DFT results

## hexagonal scandium antimonide (Sc5Sb3) [P63/mcm, #193]
r2SCAN meta-GGA results
remark: the magnetic order is undecided
magnetization M: 0.2 μ_B/atom

## NaSbTe2 [R-3m]
HSE06+D3 results
magnetization M: 0.0 μ_B/atom

## trigonal ruthenium gallium germanide (Ru6Ga5Ge) [P-3m1, #164]
r2SCAN meta-GGA results
magnetization M: 0.0 μ_B/atom

## tetragonal zinc indium tin phosphide (ZnIn2SnP4) [I-4, #82]
r2SCANh results
magnetization M: 0.0 μ_B/atom

## cubic intermetallic Hf2TcAl [Fm-3m, #225]
r2SCAN meta-GGA results
magnetization M: 0.0 μ_B/atom

## monoclinic Ge2Te3 [C2/m, #12]
r2SCAN meta-GGA results
magnetization M: 0.0 μ_B/atom

## CdBe2Se3 [Cc]
HSE06 hybrid DFT results
magnetization M: 0.0 μ_B/atom

## hexagonal strontium rhodium arsenide (Sr2Rh12As7) [P-6, #174]
r2SCAN meta-GGA results
magnetization M: 0.0 μ_B/atom